| formula | space group | theory | result |
|---|---|---|---|
| ThNiIn | P-62m | r2SCAN meta-GGA | Drude plasma frequency in the a direction 2.5 eV; ω$_{p}$ (E ∥ c) 3.7 eV |
| rhombohedral P1 S1 Y2 | R-3m | r2SCAN meta-GGA | Drude plasma frequency in the a direction 5.3 eV; ω$_{p}$ (E ∥ c) 4.9 eV |
| hexagonal In3 Ni1 Pt2 Sc3 | P-62m | PBEsol + spin-orbit coupling | Drude plasma frequency 3.5 eV; rms Fermi velocity √⟨v_F²⟩ 0.35 ×10⁶ m/s; D(E$_{F}$) including both spins 0.73 per eV per atom; λ$_{e}$-ph 0.49; electron–phonon transport coupling constant λ$_{tr}$ 0.53; phonon energy ħω where cumulative λ$_{tr}$(ω) reaches λ$_{tr}$/2 12 meV |
| ScHfN2 | P4/mmm | r2SCAN meta-GGA | Drude plasma frequency 6.9 eV; rms Fermi velocity √⟨v_F²⟩ 1.01 ×10⁶ m/s; ω$_{log}$ 37 meV; Allen–Dynes root-mean-square phonon frequency ω$_{2}$ 47 meV; λ⟨ω²⟩ 920 meV²; phonon energy ħω where cumulative λ(ω) reaches λ/2 39 meV |
| orthorhombic Ge2 Ni1 Tb1 | Cmcm | r2SCAN meta-GGA | Drude plasma frequency in the a direction 5.1 eV; plasma frequency along the b axis 3.6 eV; ω$_{p}$ (E ∥ c) 5.0 eV |
| tetragonal Cu1 Ge2 Hf1 | P4/nmm | PBEsol + spin-orbit coupling | Drude plasma frequency 4.7 eV; rms Fermi velocity √⟨v_F²⟩ 0.57 ×10⁶ m/s; D(E$_{F}$) including both spins 0.41 per eV per atom; λ$_{e}$-ph 0.42; electron–phonon transport coupling constant λ$_{tr}$ 0.42; phonon energy ħω where cumulative λ$_{tr}$(ω) reaches λ$_{tr}$/2 17 meV |
| anticotunnite dimagnesium silicide | - | r2SCAN meta-GGA | Drude plasma frequency 2.2 eV; rms Fermi velocity √⟨v_F²⟩ 0.56 ×10⁶ m/s; D(E$_{F}$) including both spins 0.12 per eV per atom; λ$_{e}$-ph 0.23; electron–phonon transport coupling constant λ$_{tr}$ 0.26; phonon energy ħω where cumulative λ$_{tr}$(ω) reaches λ$_{tr}$/2 18 meV |
| cubic In7 Pt3 | Im-3m | PBEsol + spin-orbit coupling | Drude plasma frequency 4.4 eV; rms Fermi velocity √⟨v_F²⟩ 0.82 ×10⁶ m/s; D(E$_{F}$) including both spins 0.23 per eV per atom; λ$_{e}$-ph 0.25; electron–phonon transport coupling constant λ$_{tr}$ 0.25; phonon energy ħω where cumulative λ$_{tr}$(ω) reaches λ$_{tr}$/2 10 meV |
| cubic ordered Zr$_{0.25}$Ti$_{0.75}$N | Pm-3m | r2SCAN meta-GGA | Drude plasma frequency 7.6 eV; rms Fermi velocity √⟨v_F²⟩ 0.73 ×10⁶ m/s; D(E$_{F}$) including both spins 0.42 per eV per atom; λ$_{e}$-ph 0.90; electron–phonon transport coupling constant λ$_{tr}$ 1.23; phonon energy ħω where cumulative λ$_{tr}$(ω) reaches λ$_{tr}$/2 23 meV |
| hexagonal Al1 Cu1 Ir1 Mg3 Y3 | P-6 | PBEsol + spin-orbit coupling | Drude plasma frequency in the a direction 2.4 eV; ω$_{p}$ (E ∥ c) 4.0 eV |
| hexagonal Ge3 S1 Sc5 | P6$_{3}$/mcm | r2SCAN meta-GGA | Drude plasma frequency in the a direction 1.7 eV; ω$_{p}$ (E ∥ c) 1.8 eV |
| orthorhombic Si1 Ta5 | Cmmm | r2SCAN meta-GGA | Drude plasma frequency 3.8 eV; rms Fermi velocity √⟨v_F²⟩ 0.43 ×10⁶ m/s; D(E$_{F}$) including both spins 0.51 per eV per atom; λ$_{e}$-ph 0.44; electron–phonon transport coupling constant λ$_{tr}$ 0.43; phonon energy ħω where cumulative λ$_{tr}$(ω) reaches λ$_{tr}$/2 14 meV |
| tetragonal Cu2 Ni1 Zn1 | P4/mmm | r2SCAN meta-GGA | Drude plasma frequency 6.0 eV; rms Fermi velocity √⟨v_F²⟩ 0.81 ×10⁶ m/s; D(E$_{F}$) including both spins 0.24 per eV per atom; λ$_{e}$-ph 0.12; electron–phonon transport coupling constant λ$_{tr}$ 0.13; phonon energy ħω where cumulative λ$_{tr}$(ω) reaches λ$_{tr}$/2 18 meV |
| cubic Ba3 Nb4 O12 | Im-3m | r2SCAN meta-GGA | Drude plasma frequency 3.6 eV; rms Fermi velocity √⟨v_F²⟩ 0.59 ×10⁶ m/s; D(E$_{F}$) including both spins 0.20 per eV per atom; λ$_{e}$-ph 0.23; electron–phonon transport coupling constant λ$_{tr}$ 0.28; phonon energy ħω where cumulative λ$_{tr}$(ω) reaches λ$_{tr}$/2 45 meV |
| orthorhombic Nb1 Pt2 | Immm | PBEsol + spin-orbit coupling | Drude plasma frequency in the a direction 8.0 eV; plasma frequency along the b axis 5.5 eV; ω$_{p}$ (E ∥ c) 3.3 eV |
| hexagonal B6 Hf1 Zr2 | P6/mmm | r2SCAN meta-GGA | Drude plasma frequency 4.6 eV; rms Fermi velocity √⟨v_F²⟩ 0.96 ×10⁶ m/s; D(E$_{F}$) including both spins 0.09 per eV per atom; λ$_{e}$-ph 0.13; electron–phonon transport coupling constant λ$_{tr}$ 0.13; phonon energy ħω where cumulative λ$_{tr}$(ω) reaches λ$_{tr}$/2 33 meV |
| tetragonal Ba1 Ge3 Pt1 | I4mm | PBEsol + spin-orbit coupling | Drude plasma frequency 4.4 eV; rms Fermi velocity √⟨v_F²⟩ 0.72 ×10⁶ m/s; ω$_{log}$ 14 meV; Allen–Dynes root-mean-square phonon frequency ω$_{2}$ 17 meV; λ⟨ω²⟩ 98 meV²; phonon energy ħω where cumulative λ(ω) reaches λ/2 16 meV |
| tetragonal Cu1 La2 Sb4 | P-4m2 | r2SCAN meta-GGA | Drude plasma frequency in the a direction 5.6 eV; ω$_{p}$ (E ∥ c) 1.3 eV |
| NiAs-type aluminium phosphide | P6$_{3}$/mmc | r2SCAN meta-GGA | Drude plasma frequency 3.1 eV; rms Fermi velocity √⟨v_F²⟩ 0.82 ×10⁶ m/s; D(E$_{F}$) including both spins 0.09 per eV per atom; λ$_{e}$-ph 0.28; electron–phonon transport coupling constant λ$_{tr}$ 0.30; phonon energy ħω where cumulative λ$_{tr}$(ω) reaches λ$_{tr}$/2 25 meV |
| ScMgPd2 | P4/mmm | r2SCAN meta-GGA | Drude plasma frequency 6.2 eV; rms Fermi velocity √⟨v_F²⟩ 0.78 ×10⁶ m/s; ω$_{log}$ 11 meV; Allen–Dynes root-mean-square phonon frequency ω$_{2}$ 16 meV; λ⟨ω²⟩ 63 meV²; phonon energy ħω where cumulative λ(ω) reaches λ/2 11 meV |
| HoPd2Ge2 | I4/mmm | r2SCAN meta-GGA | Drude plasma frequency 5.5 eV; rms Fermi velocity √⟨v_F²⟩ 0.69 ×10⁶ m/s; D(E$_{F}$) including both spins 0.44 per eV per atom; λ$_{e}$-ph 0.55; electron–phonon transport coupling constant λ$_{tr}$ 0.57; phonon energy ħω where cumulative λ$_{tr}$(ω) reaches λ$_{tr}$/2 9.3 meV |
| B2 HfRu | Pm-3m | PBEsol + spin-orbit coupling | Drude plasma frequency 4.3 eV; rms Fermi velocity √⟨v_F²⟩ 0.77 ×10⁶ m/s; D(E$_{F}$) including both spins 0.20 per eV per atom; λ$_{e}$-ph 0.12; electron–phonon transport coupling constant λ$_{tr}$ 0.12; phonon energy ħω where cumulative λ$_{tr}$(ω) reaches λ$_{tr}$/2 21 meV |
| Zr2Nb2Rh | I4/mmm | r2SCAN meta-GGA | Drude plasma frequency 4.6 eV; rms Fermi velocity √⟨v_F²⟩ 0.40 ×10⁶ m/s; D(E$_{F}$) including both spins 0.96 per eV per atom; λ$_{e}$-ph 0.70; electron–phonon transport coupling constant λ$_{tr}$ 0.67; phonon energy ħω where cumulative λ$_{tr}$(ω) reaches λ$_{tr}$/2 18 meV |
| tetragonal Ir1 Ni1 Ti1 Zn1 | I-4m2 | r2SCAN meta-GGA | Drude plasma frequency 4.6 eV; rms Fermi velocity √⟨v_F²⟩ 0.57 ×10⁶ m/s; D(E$_{F}$) including both spins 0.33 per eV per atom; λ$_{e}$-ph 0.22; electron–phonon transport coupling constant λ$_{tr}$ 0.23; phonon energy ħω where cumulative λ$_{tr}$(ω) reaches λ$_{tr}$/2 18 meV |
| orthorhombic Cu1 Ga1 Ni1 Pt1 | Pmmm | r2SCAN meta-GGA | Drude plasma frequency in the a direction 4.9 eV; plasma frequency along the b axis 3.4 eV; ω$_{p}$ (E ∥ c) 3.9 eV |
| A15 Nb$_{3}$Sb | - | PBEsol + spin-orbit coupling | Drude plasma frequency 2.3 eV; rms Fermi velocity √⟨v_F²⟩ 0.34 ×10⁶ m/s; ω$_{log}$ 20 meV; Allen–Dynes root-mean-square phonon frequency ω$_{2}$ 22 meV; λ⟨ω²⟩ 140 meV²; phonon energy ħω where cumulative λ(ω) reaches λ/2 21 meV |
| hexagonal Ga1 Sn1 Sr1 | P6$_{3}$/mmc | PBEsol + spin-orbit coupling | Drude plasma frequency 2.0 eV; rms Fermi velocity √⟨v_F²⟩ 0.49 ×10⁶ m/s; ω$_{log}$ 10 meV; Allen–Dynes root-mean-square phonon frequency ω$_{2}$ 13 meV; λ⟨ω²⟩ 32 meV²; phonon energy ħω where cumulative λ(ω) reaches λ/2 11 meV |
| Np | Pnma | r2SCAN meta-GGA | Drude plasma frequency in the a direction 2.4 eV; plasma frequency along the b axis 2.6 eV; ω$_{p}$ (E ∥ c) 2.6 eV |
| rhombohedral Hf2 N2 Zr1 | R-3m | r2SCAN meta-GGA | Drude plasma frequency in the a direction 3.0 eV; ω$_{p}$ (E ∥ c) 4.2 eV |
| rhombohedral Al2 C3 Zr5 | R-3m | r2SCAN meta-GGA | Drude plasma frequency 3.5 eV; rms Fermi velocity √⟨v_F²⟩ 0.54 ×10⁶ m/s; ω$_{log}$ 18 meV; Allen–Dynes root-mean-square phonon frequency ω$_{2}$ 29 meV; λ⟨ω²⟩ 290 meV²; phonon energy ħω where cumulative λ(ω) reaches λ/2 16 meV |
| NdZn5 | P6/mmm | r2SCAN meta-GGA | Drude plasma frequency 4.6 eV; rms Fermi velocity √⟨v_F²⟩ 0.66 ×10⁶ m/s; D(E$_{F}$) including both spins 0.32 per eV per atom; λ$_{e}$-ph 0.51; electron–phonon transport coupling constant λ$_{tr}$ 0.49; phonon energy ħω where cumulative λ$_{tr}$(ω) reaches λ$_{tr}$/2 11 meV |
| cubic ordered W$_{0.75}$Mo$_{0.25}$ | Fm-3m | PBEsol + spin-orbit coupling | Drude plasma frequency 6.8 eV; rms Fermi velocity √⟨v_F²⟩ 0.82 ×10⁶ m/s; D(E$_{F}$) including both spins 0.41 per eV per atom; λ$_{e}$-ph 0.28; electron–phonon transport coupling constant λ$_{tr}$ 0.27; phonon energy ħω where cumulative λ$_{tr}$(ω) reaches λ$_{tr}$/2 21 meV |